DFT results

1. amorphous indium-gallium oxide (1:2 In:Ga), O atom (neighbours Ga at 1.78 Å (which has 3 O), Ga at 1.88 Å (5 O), Ga at 2.01 Å (5 O); 2.45 Å from the defect) at an O vacancy holding one H (charge +1; as H on metal; the missing O was bonded to 2 Ga; nearest metals Ga at 1.8 Å, Ga at 2.0 Å, Ga at 2.7 Å, In at 3.3 Å and In at 3.6 Å): LAK ΔSCF on r²SCAN geometries (remark: not checked against measurements; a learned potential made the glass; without the cell's charged background, about 0.2 eV higher per unit of positive charge) O 1s binding energy relative to the average for oxygen in the defect-free film 0.19 eV
2. amorphous HfO2 on an amorphous Al2O3 substrate, O atom (bonded to 3 Al at 1.78 to 1.93 Å; 4.3 Å from the defect's centre; 5.1 Å into the amorphous Al2O3 from the other interface) at an O vacancy (charge +2; 4.2 Å into the amorphous Al2O3 from the interface) in a stack: PBEsol ΔSCF on HSE06 geometries (remark: atoms' shifts narrowly missed their lab check; one small model of the interface; includes a wider rearrangement of the stack) O 1s binding energy shift relative to the average inside the defect-free amorphous Al2O3 0.88 eV, oxygen 1s chemical shift excluding final-state screening, referred to the average photoemission line inside the amorphous Al2O3 film without the defect 0.88 eV, core-hole relaxation contribution to the O 1s chemical shift vs. the defect-free a-Al2O3 interior average 0.00 eV
3. amorphous Ga-Zn oxide (Ga:Zn = 2:1), O atom (of a hydroxyl; neighbours Zn at 1.98 Å (which has 3 O), Zn at 2.00 Å (4 O); H at 0.977 Å; 0.98 Å from the defect) at interstitial H (charge -1; as a hydroxyl; nearest metals Zn at 2.2 Å, Zn at 2.5 Å, Ga at 2.5 Å, Ga at 2.7 Å and Ga at 2.7 Å): HSE06 ΔSCF on r²SCAN geometries (remark: a learned potential made the glass; the structure isn't a minimum in HSE06; metals trap two of the electrons; includes a lasting rearrangement of the glass; without the cell's charged background, about 0.2 eV higher per unit of positive charge) O 1s binding energy relative to the average for oxygen in the defect-free film 0.29 eV
4. amorphous Ga-Zn oxide (Ga:Zn = 5:1), O atom (neighbours Ga at 1.86 Å (which has 3 O), Ga at 1.87 Å (4 O), Ga at 2.18 Å (4 O); 2.77 Å from the defect) at an O vacancy with one H 2.4 Å away (charge -1; as H on metal; the missing O was bonded to 2 Ga and 1 Zn; the metals nearest to the vacant site are Ga at 1.5 Å, Zn at 1.7 Å, Ga at 2.1 Å, Ga at 2.6 Å and Ga at 2.9 Å): LAK ΔSCF on r²SCAN geometries (remark: not checked against measurements; a learned potential made the glass; metals trap two of the electrons; without the cell's charged background, about 0.2 eV higher per unit of positive charge) O 1s binding energy relative to the average for oxygen in the defect-free film -0.52 eV
5. amorphous HfO2 on an amorphous In2O3 substrate, O atom (bonded to 1 Hf at 2.06 Å and 2 In at 2.08 to 2.12 Å; 2.6 Å from the defect's centre; 0.5 Å into the amorphous HfO2 from the interface) at an O vacancy with added F (charge +1; 2.3 Å into the amorphous HfO2 from the interface) in a stack: HSE06 ΔSCF (remark: atoms' shifts narrowly missed their lab check; one small model of the interface) O 1s core-level shift relative to the same atom in the defect-free structure 0.59 eV
6. amorphous Al2O3 on an amorphous InGaZn4O7 substrate, O atom (bonded to 3 Al at 1.81 to 1.87 Å; 2.6 Å from the defect's centre; 1.5 Å into the amorphous Al2O3 from the interface) at an O vacancy with added F (charge +1; 1.0 Å into the amorphous InGaZn4O7 from the interface) in a stack: r²SCAN ΔSCF on HSE06 geometries (remark: atoms' shifts narrowly missed their lab check; one small model of the interface; includes a wider rearrangement of the stack) O 1s binding energy shift relative to the average inside the defect-free amorphous Al2O3 0.85 eV
7. amorphous gallium-zinc oxide (1:1 Ga:Zn), O atom (neighbours Ga at 1.83 Å (which has 4 O), Zn at 1.97 Å (4 O), Zn at 2.07 Å (4 O), Zn at 2.31 Å (4 O)), pristine, quenched model 3: LAK ΔSCF on r²SCAN geometries (remark: not checked against measurements; a learned potential made the glass) O 1s binding energy relative to the average for oxygen in the defect-free film -0.26 eV
8. amorphous ZrO2 on amorphous Al2O3, O atom (bonded to 4 Zr at 2.06 to 2.38 Å; 3.3 Å from the defect's centre; 2.6 Å into the amorphous ZrO2 from the interface) at interstitial H (charge +1; 2.4 Å into the amorphous ZrO2 from the interface) in a stack: r²SCAN ΔSCF on HSE06 geometries (remark: atoms' shifts narrowly missed their lab check; one small model of the interface) O 1s binding energy shift relative to the average inside the defect-free amorphous ZrO2 0.89 eV
9. MIM structure with a monoclinic ZrO2(010) dielectric, TiN(001) electrodes and 5.5 × 10¹⁴ cm⁻² of excess O, O atom (bonded to 2 Zr at 1.99 to 2.18 Å and 1 La at 2.19 Å; bonded to the added La; 2.6 Å into the monoclinic ZrO2(010) from the electrode's outer plane) at La on Ti's site (0.6 Å outside the electrode's outer plane) in a stack: PBEsol ΔSCF on r²SCAN geometries (remark: atoms' shifts narrowly missed their lab check; one small model of the interface) O 1s core-level shift relative to the same atom in the defect-free structure 0.03 eV, initial-state part of the defect-induced O 1s BE shift (same atom, with vs. without the defect) -0.38 eV, final-state component of the O 1s CLS vs. the same atom in the defect-free cell 0.41 eV
10. amorphous indium-gallium oxide (2:1 In:Ga), O atom (neighbours Ga at 1.84 Å (which has 4 O), Ga at 1.86 Å (5 O), In at 2.05 Å (6 O); 3.53 Å from the defect) at an O vacancy with one H 4.3 Å away (charge -1; as H on metal; the missing O was bonded to 2 In and 1 Ga; the metals nearest to the vacant site are In at 1.8 Å, In at 2.0 Å, In at 2.2 Å, In at 2.3 Å and In at 3.8 Å): r²SCAN ΔSCF (remark: not checked against measurements; a learned potential made the glass; it may ionize in a larger cell; metals trap two of the electrons, and in HSE06 such forms are almost never as stable as charge +1; without the cell's charged background, about 0.2 eV higher per unit of positive charge) O 1s binding energy relative to the average for oxygen in the defect-free film -0.48 eV
11. amorphous SiO2 on an amorphous InGaZnO4 substrate, O atom (bonded to 1 H at 0.97 Å, 1 Zn at 2.12 Å and 2 In at 2.16 to 2.26 Å; bonded to the added H; 2.1 Å into the amorphous InGaZnO4 from the interface) at a Ga vacancy with added 2 H (charge +1; 2.1 Å into the amorphous InGaZnO4 from the interface) in a stack: r²SCAN ΔSCF on HSE06 geometries (remark: atoms' shifts narrowly missed their lab check; one small model of the interface; includes a wider rearrangement of the stack; an unsure alignment; atoms move off their sites) O 1s core-level shift relative to the same atom in the defect-free structure 1.81 eV
12. monoclinic hafnium oxide, Cu(i)-Zr(Hf), charge -1, atom: O with 1 Cu at 2.02 Å, 2 Hf at 2.08 to 2.15 Å, 1 Zr at 2.17 Å and 1 O at 2.55 Å, 2.0 Å from the defect: PBEsol ΔSCF on r²SCAN geometries (remark: such values missed their lab check) O 1s core-level shift relative to the same site in the perfect crystal -0.34 eV, O 1s core-level binding energy shift relative to the average over O sites in the perfect crystal -0.57 eV